First-principles data

Task: estimate the r²SCAN+SOC result for a neutral titanium-on-zinc antisite defect in TiPtNiZn [I-4m2] (cell size N_atoms = 32) (remark: doubtful: the average over energy may be far from the value at the Fermi level itself, and can even change the other way).
Answer: mean density of states in a window of roughly ±0.4 eV centred on EF 0.585 states/eV per atom